Calculated properties

We ran WC on AlScYN3 (Pmmm) (remark: doubtful: it includes the strain energy of another functional's geometry) and found that its energy of mixing from YSc2N3 and YAl2N3 in the Pmmm structure is 17.17 meV/atom.